GW (G0W0 from HSE06) gives Cu3 S3 Ta1 Te1 in R3m (shear strain of +3.38% between the [0001] and [11̄00] directions) a theoretical band-gap energy of 2.72 eV. PBEsol+D3(BJ) predicts that ordered CsO₄I₀.₅Br₀.₅ in I4̄m2 has a theoretical band-gap energy of 2.45 eV. HSEsol gives Pd1 Pt1 Te2 in Pmmm a theoretical band-gap energy of 0.00 eV. GLLB-SC predicts that ordered ZnSn₀.₇₅Ge₀.₂₅N₂ in P1 has a theoretical band-gap energy of 1.41 eV. PBEsol+DMFT gives Ru1 Ta2 W2 in Fmmm a theoretical band-gap energy of 0.00 eV. DFT-HSE06 gives SnSbAsO6 in P312 a theoretical band-gap energy of 2.66 eV. DFT-HSE06 gives In1 Ni1 Ti1 in P6₃/mmc (at the lattice parameters of TiPtIn) a theoretical band-gap energy of 0.00 eV. DFT-HSE06 gives F5 Rb2 Sb1 in Cmcm a theoretical band-gap energy of 6.09 eV.